Calculated properties

Cu2Si2Sm (I4/mmm) | DFT (r2SCAN) | ρ 6.92 g cm⁻³ | signed distance to the hull of all other phases (positive above) -89 meV per atom | total density of states (TDOS) at EF 0.24 per eV per atom
MgZn3Te4 (I-42m) | DFT (r2SCAN) | ρ 5.08 g cm⁻³ | signed distance to the hull of all other phases (positive above) 13 meV per atom | cohesive energy (E_coh) 2.58 eV per atom
AuO2Tl (R-3m) | DFT (r2SCAN) | ρ 10.99 g cm⁻³ | cohesive energy (E_coh) 3.26 eV per atom | total density of states (TDOS) at EF 0.30 per eV per atom
Cu15La16NaSb32 (I-42m) | DFT (r2SCAN) | ρ 7.26 g cm⁻³ | signed distance to the hull of all other phases (positive above) 14 meV per atom | cohesive energy (E_coh) 4.02 eV per atom | total density of states (TDOS) at EF 0.37 per eV per atom
Al31AuO48 (R3) | PBE0 | ρ 4.35 g cm⁻³ | signed distance to the hull of all other phases (positive above) 41 meV per atom
NbZn5 (P4/mmm) | DFT (r2SCAN) | ρ 7.94 g cm⁻³ | signed distance to the hull of all other phases (positive above) 50 meV per atom | cohesive energy (E_coh) 2.39 eV per atom | total density of states (TDOS) at EF 0.53 per eV per atom
As3NSn2Zn2 (C2) | DFT (r2SCAN) | ρ 5.81 g cm⁻³ | signed distance to the hull of all other phases (positive above) 92 meV per atom | cohesive energy (E_coh) 2.98 eV per atom | total density of states (TDOS) at EF 0.00 per eV per atom
Ca2GaNSn (P21/m) | r2SCAN+rVV10 | ρ 4.25 g cm⁻³ | signed distance to the hull of all other phases (positive above) 39 meV per atom | cohesive energy (E_coh) 3.96 eV per atom | total density of states (TDOS) at EF 0.10 per eV per atom